Simulation summary

HISS predicts that substitutional N at the O site in low-density amorphous InGaZnO₄ (ρ = 5.24 g/cm³) (first shell of the O site before the defect is introduced: Ga at 1.87 Å, In at 2.11 and 2.15 Å) (remark: a learned potential made the glass; not checked against measurements, and a related check on crystals missed; one site in one model) has a reaction energy for filling the oxygen vacancy with ½N₂ (charge state 0 → -1, Fermi level at the CBM, negative if favorable) of -0.72 eV and a reaction energy for filling the oxygen vacancy with ½N₂ (charge state +2 → -1, Fermi level at the CBM, negative if favorable) of -1.99 eV.